First-principles data

Task: estimate the TM result for BaAlGa2Si [I4mm].
Answer: formation enthalpy -0.4 eV per atom

Q: What does MACE-MPA-0 (machine-learned potential) give for Ga3AlSb3N [Pmm2]?
A: The atomic volume is 24 Å³ per atom.

Q: What does r2SCAN meta-GGA give for Lu2MnCo2 [Immm] (remark: doubtful; without LO-TO splitting)?
A: The highest Γ-point phonon frequency is 202 cm^-1.

Task: estimate the WC result for Sr2PdPtPb6 [Amm2].
Answer: DOS within ~0.2 eV of E_F 0.419 states/eV per atom

Q: What does DFT (PBEsol) give for CaY3 [P-6m2]?
A: The DOS within ~0.2 eV of E_F is 1.860 states/eV per atom, the ⟨v_F⟩ is 1.648 10⁵ m/s, the direction-averaged Drude plasma frequency is 2.054 eV, the Drude ħω_p (ab-plane component) is 2.072 eV, the ħω_p,c is 2.017 eV and the product of resistivity and electron mean free path, averaged over directions is 23.00 10⁻¹⁶ Ω m².

Q: What does MS2 give for ScInAl2N4 [P2/m] (-1% biaxial strain in the (001) plane)?
A: The calculated band gap E_g is 2.2 eV.

Q: What does SCAN give for hcp elemental silver?
A: The DOS within ~0.4 eV of E_F is 0.266 states/eV per atom.

Q: What does r2SCAN meta-GGA give for SnPb3C2Ge2 [Pmm2] (-1.6% biaxial strain in the (001) plane)?
A: The longest center-to-vertex distance in the Sn coordination polyhedron is 2.257 Å and the ε_zz (z normal to the (001) plane) is 1.653 %.

Q: What does DFT (PBEsol) give for ZrTaSi [I4/mmm] (remark: doubtful: it relaxed to a cell whose proportions differ from the given one's by over 8%)?
A: The DOS within ~0.4 eV of E_F is 0.507 states/eV per atom and the maximum zone-centre vibrational frequency of the computational cell is 358.5 cm^-1.

Task: estimate the DFT (PBEsol) result for CuAlSTe [Cc] (+3% biaxial strain in the (001) plane).
Answer: lowest optical phonon frequency at Γ (imaginary shown as negative) 67.51 cm^-1

Q: What does DFT (PBEsol) give for CaTeF6 [Fm-3m]?
A: The hole effective mass (harmonic mean over directions) is 1.289 mₑ, the Hill shear modulus is 20.95 GPa, the Young's modulus (Voigt–Reuss–Hill average) is 55.90 GPa, the elastic stiffness coefficient c11 is 145.8 GPa and the elastic stiffness coefficient c12 is 11.36 GPa.

Task: estimate the HSE06 hybrid DFT result for SrPbFeNbO6 [F-43m] (remark: not the ground state; doubtful: two programs disagree under PBEsol).
Answer: net magnetic moment μ 0.5 μB per atom

Q: What does DFT (PBEsol) give for BeCd2HgSe4 [Pmm2]?
A: The B_0 is 55 GPa.

Task: estimate the r2SCAN meta-GGA result for Ti3CN2 [I4/mmm] (remark: without LO-TO splitting).
Answer: highest Γ-point phonon frequency 633 cm^-1

Q: What does HSE06 hybrid DFT give for VPt3Zn2 [P4/mmm]?
A: The lowest optical phonon frequency at Γ (imaginary shown as negative) is 57.10 cm^-1.

Task: estimate the DFT-LDA result for LuPb [Cmcm].
Answer: atomic volume 26 Å³ per atom

Task: estimate the RPA@r2SCAN result for Hf2Ru [P-3m1].
Answer: formation enthalpy -0.3 eV per atom

Q: What does HSE06 hybrid DFT give for ZnAlGaSe3Te [P1]?
A: The calculated band gap E_g is 2.6 eV.

Task: estimate the optB86b-vdW result for Au4CuGa [Cmmm] (remark: doubtful: it includes the strain energy of another functional's geometry).
Answer: formation enthalpy -0.1 eV per atom

Q: What does LDA+SOC give for Pt5Mg [P4/mmm]?
A: The DOS within ~0.2 eV of E_F is 1.153 states/eV per atom.

Q: What does r2SCAN+SOC give for Hg5ZnSe2Te4 [P3m1]?
A: The formation enthalpy is -0.3 eV per atom.

Q: What does TASK give for NaPS2 [C2/c]?
A: The calculated band gap E_g is 1.9 eV.

Task: estimate the DFT-LDA result for rock-salt barium monoxide (at 8 GPa).
Answer: mean electronic dielectric constant ε_∞ 4.370, directionally averaged long-wavelength refractive index 2.090 and double refraction (n_e − n_o) 0.000
In the lab, BaO (Fm-3m) at ambient pressure shows a refractive index of 1.98 (at 589.3 nm, 293 K). In the lab, BaO (rock-salt, Fm-3m) at ambient pressure shows an electronic permittivity of 3.8.

Task: estimate the r2SCAN meta-GGA result for Cd2HgZn3S6 [P3m1] (+2% biaxial strain in the (10-10) plane).
Answer: atomic volume 23 Å³ per atom

Task: estimate the r2SCAN meta-GGA result for LiNbIrGa [F-43m].
Answer: hole effective mass (harmonic mean over directions) 0.265 mₑ

Task: estimate the HSE06 hybrid DFT result for Ag2AuAsSe4 [I-4].
Answer: formation enthalpy -0.1 eV per atom

Q: What does DFT (PBEsol) give for NiCu6Zn [P4/mmm]?
A: The formation enthalpy is 0.0 eV per atom.

Task: estimate the r2SCAN meta-GGA result for In2GaAl2Sb5 [R3m] (remark: doubtful: the gap is so narrow that the bands may be inverted).
Answer: effective mass of electrons 0.04 mₑ

Q: What does PBE0@PBE give for LiBaAs [P-6m2]?
A: The calculated E_g (direct) is 1.869 eV.

Task: estimate the HISS+SOC result for bismuth(III) telluride (Bi2Te3) [R-3c] (remark: doubtful).
Answer: calculated E_g (direct) 0.445 eV
In experiments on Bi2Te3 (R-3m), the smallest direct gap is 0.18 eV.

Task: estimate the DFT (PBEsol) result for strontium scandate (SrSc2O4) [Ama2] (+1% biaxial strain in the (010) plane, other dimensions held) (remark: without LO-TO splitting).
Answer: highest Γ-point phonon frequency 723 cm^-1

Q: What does r2SCAN+rVV10 give for Y2CuNi [P4/mmm] (remark: doubtful)?
A: The ⟨v_F⟩ is 5.519 10⁵ m/s.